Calculated properties

Compound; Case; Functional; Remark; Result
silicon dangling bond with two Si neighbors and one O neighbor, near the interface of a HfO2/SiO2 bilayer on Si(001); 0.6 Å into the Si from interface 1, the upper (001) face of Si against SiO2, total charge 0, reaction: Si-H + HCl → Si-Cl + H2; r²SCAN+rVV10; "one path at one site in one model; not checked against measurements"; forward barrier height 2.60 eV
Si(001)/Si4O5N2 interface; Si dangling bond (backed by three Si, a model of the Pb1 centre) near the interface, 1.0 Å into the Si from interface 2, total charge 0, reaction: Si-H → bare Si + H on a nearby anion; HISS; "one path at one site in one model; the same calculation in HSE06 missed its lab check"; "forward barrier height 2.18 eV; activation energy for the reverse reaction, Ea,r 0.08 eV; energy change of the reaction (products minus reactants) 2.10 eV"